Simulation summary

According to optB86b-vdW on r²SCAN geometries, Au migration by the vacancy mechanism in TaN (P-6m2) (on N's site, paired with a vacancy of N) (remark: the same calculation in r2SCAN missed its lab check; may not be converged with the cell's size) has an activation energy for diffusion with a frozen-in vacancy concentration of 2.93 eV. At the r²SCAN level, interstitial Au in HfZrO4 (P-1) (an ordered alloy) shows a nearest-neighbor Au-O distance (charge state +1) of 2.05 Å and a nearest-neighbor Au-O distance (charge state -1) of 2.23 Å.